Simulation summary

Compound, Symmetry, System, Functional, Result, experimental value
Ni₂SiO₅, C2/m, -, r2SCAN+U, crystal density 4.42 g cm⁻³; energy relative to competing phases 67 meV atom⁻¹, -
NiAs₂S₄, P2₁/c, -, r2SCAN+rVV10, crystal density 3.84 g cm⁻³; energy relative to competing phases 136 meV atom⁻¹; cohesive energy per atom 3.49 eV/atom, -
Cr₂Ru₂O₁₁, P1̄, -, r2SCAN+U+rVV10, crystal density 4.09 g cm⁻³; energy relative to competing phases 105 meV atom⁻¹, -
Y7B3, Cmcm, -, DFT (r2SCAN), crystal density 4.56 g cm⁻³; energy relative to competing phases 73 meV atom⁻¹; cohesive energy per atom 4.95 eV/atom; density of states at the Fermi energy 0.74 per eV per atom, -
BaZrSe3, Pnma, -, r2SCAN+rVV10, crystal density 5.65 g cm⁻³; energy relative to competing phases -35 meV atom⁻¹; cohesive energy per atom 5.23 eV/atom, -
Nb3MnP4, P63/mmc, -, r2SCAN+rVV10, crystal density 6.10 g cm⁻³; energy relative to competing phases 11 meV atom⁻¹; cohesive energy per atom 5.73 eV/atom; density of states at the Fermi energy 0.31 per eV per atom, -
TiW3Mn4, P-4m2, -, DFT (r2SCAN), crystal density 11.53 g cm⁻³; energy relative to competing phases 179 meV atom⁻¹; cohesive energy per atom 5.06 eV/atom; density of states at the Fermi energy 0.60 per eV per atom, -
ordered FeGa₁.₅Al₂.₅, Fmm2, -, DFT (r2SCAN), crystal density 4.92 g cm⁻³; energy relative to competing phases 107 meV atom⁻¹; cohesive energy per atom 3.64 eV/atom; density of states at the Fermi energy 0.25 per eV per atom, -
A15 Nb, -, non-spin-polarized, DFT (r2SCAN), crystal density 8.34 g cm⁻³; cohesive energy per atom 6.33 eV/atom; density of states at the Fermi energy 1.29 per eV per atom, "Nb (Im-3m): density = 8.58 g/cm³ (298 K, from structural data), cohesive energy = 7.71 eV per atom"
SnVO3F, Pmn21, -, r2SCAN+rVV10, crystal density 5.73 g cm⁻³; energy relative to competing phases 20 meV atom⁻¹; cohesive energy per atom 5.43 eV/atom; density of states at the Fermi energy 0.06 per eV per atom, -
L21 Fe₂TiGa, -, -, DFT (r2SCAN), crystal density 7.86 g cm⁻³; cohesive energy per atom 4.38 eV/atom, -
VPdAu, Pmmn, -, DFT (r2SCAN), crystal density 12.66 g cm⁻³; cohesive energy per atom 4.30 eV/atom; density of states at the Fermi energy 0.366 per eV per atom, -
ordered Ta₀.₅Nb₀.₅Ir₃, Fm3̄m, -, DFT (r2SCAN), crystal density 20.00 g cm⁻³; energy relative to competing phases 5 meV atom⁻¹; cohesive energy per atom 7.86 eV/atom; density of states at the Fermi energy 0.30 per eV per atom, -
Co₃Pt, P6̄m2, -, DFT (r2SCAN), crystal density 12.65 g cm⁻³; energy relative to competing phases 130 meV atom⁻¹; cohesive energy per atom 4.95 eV/atom; density of states at the Fermi energy 0.78 per eV per atom, -
η-TiNi3, P63/mmc, -, DFT (r2SCAN), crystal density 8.17 g cm⁻³; energy relative to competing phases -98 meV atom⁻¹; cohesive energy per atom 5.13 eV/atom; density of states at the Fermi energy 0.17 per eV per atom, -
Fe₂TaAl, Cm, -, DFT (r2SCAN), crystal density 9.71 g cm⁻³; energy relative to competing phases 86 meV atom⁻¹; cohesive energy per atom 5.42 eV/atom; density of states at the Fermi energy 0.64 per eV per atom, -
Ti₄FeCo, F4̄3m, -, DFT (r2SCAN), crystal density 5.67 g cm⁻³; energy relative to competing phases 53 meV atom⁻¹; cohesive energy per atom 4.85 eV/atom; density of states at the Fermi energy 0.84 per eV per atom, -
FeSnAs, Pmmn, -, r2SCAN+rVV10, crystal density 6.85 g cm⁻³; energy relative to competing phases 190 meV atom⁻¹; cohesive energy per atom 3.72 eV/atom; density of states at the Fermi energy 0.44 per eV per atom, -
FeSiO₄, C2/c, -, r2SCAN+U, crystal density 3.89 g cm⁻³; energy relative to competing phases 246 meV atom⁻¹, -
FeMoO₃, R3̄, -, r2SCAN+U, crystal density 5.98 g cm⁻³, -
CoAlCrBSe₆, C2/m, -, r2SCAN+rVV10, crystal density 5.39 g cm⁻³; energy relative to competing phases 100 meV atom⁻¹; cohesive energy per atom 4.02 eV/atom; density of states at the Fermi energy 0.41 per eV per atom, -
CaHg2F6, P-31m, -, DFT (r2SCAN), crystal density 6.46 g cm⁻³; energy relative to competing phases 83 meV atom⁻¹; cohesive energy per atom 3.33 eV/atom, -
Sr₂O(SO₄), C2/m, -, DFT (r2SCAN), crystal density 3.87 g cm⁻³; cohesive energy per atom 5.08 eV/atom, -
BiCuMnGeO₆, Pnma, -, r2SCAN+U, crystal density 6.50 g cm⁻³; energy relative to competing phases 62 meV atom⁻¹, -